DFT results

Q: What does r2SCAN, against HSE06's band edges give for the point defect Oᵢ in Al1 Hf2 O7 Y1 (#63)?
A: The defect's donor level, below the conduction-band bottom is 4.39 eV, the defect's acceptor level, above the valence-band top is 2.54 eV and the defect's deepest level, from the nearer band edge is 2.54 eV.

Task: estimate the r2SCAN, against HSE06's band edges result for the point defect Hᵢ in BAs (boron arsenide) (#160).
Answer: defect's donor level, below the conduction-band bottom 1.46 eV, defect's acceptor level, above the valence-band top 0.99 eV, defect's deepest level, from the nearer band edge 0.90 eV and formation energy of interstitial H⁺ at the valence-band top 2.66 eV

Q: What does r2SCAN+rVV10, against HSE06's band edges give for the point defect P_S in ordered ZnSe₀.₂₅S₀.₇₅ (#215)?
A: The defect's donor level, below the conduction-band bottom is 2.98 eV, the dopant acceptor level above the valence-band top is 0.88 eV and the defect's deepest level, from the nearer band edge is 0.88 eV.

Q: What does r2SCAN, against HSE06's band edges give for the point defect Hᵢ in Ag1 Be1 Cu1 Si1 Te4 (#82)?
A: The defect's donor level, below the conduction-band bottom is 0.60 eV, the defect's acceptor level, above the valence-band top is 0.15 eV, the defect's deepest level, from the nearer band edge is 0.15 eV and the formation energy of interstitial H⁺ at the valence-band top is 1.59 eV.

Q: What does r2SCAN+rVV10, against HSE06's band edges give for the point defect Hᵢ in Bi1 O1 Rb3 (#8)?
A: The defect's donor level, below the conduction-band bottom is 0.78 eV, the defect's acceptor level, above the valence-band top is 0.46 eV, the defect's deepest level, from the nearer band edge is 0.46 eV and the formation energy of interstitial H⁺ at the valence-band top is 0.51 eV.

Task: estimate the r2SCAN, against HSE06's band edges result for interstitial H in Cu2ZnSiSe4 (I-42m).
Answer: defect's donor level, below the conduction-band bottom 0.82 eV, defect's acceptor level, above the valence-band top 0.74 eV, defect's deepest level, from the nearer band edge 0.74 eV and formation energy of interstitial H⁺ at the valence-band top 1.23 eV

Task: estimate the a hydrogen-like model (on r2SCAN's band mass) result for the point defect Hᵢ in Be1 Cd3 O4 (#31) (remark: a hydrogen-like estimate).
Answer: defect's donor level, below the conduction-band bottom 0.03 eV and defect's deepest level, from the nearer band edge 0.03 eV

Q: What does r2SCAN, against HSE06's band edges give for the point defect Hᵢ in S17 Zn16 (#5)?
A: The defect's donor level, below the conduction-band bottom is 0.93 eV, the defect's acceptor level, above the valence-band top is 1.88 eV, the defect's deepest level, from the nearer band edge is 0.93 eV and the formation energy of interstitial H⁺ at the valence-band top is 0.00 eV.